According to HSE06 on r²SCAN geometries, a Ga atom (bonded to 5 O; to 4 O without the defect; 2.44 Å from the defect) at interstitial H (charge +1; as a hydroxyl; nearest metals Ga at 2.4 Å, In at 2.7 Å, Ga at 2.8 Å, Zn at 2.9 Å and In at 3.5 Å) in InGaZnO4 in a low-density amorphous state at 5.53 g/cm³ (remark: such values missed their lab check; a learned potential made the glass) has a gallium-71 quadrupolar coupling C_Q of 33.6 MHz.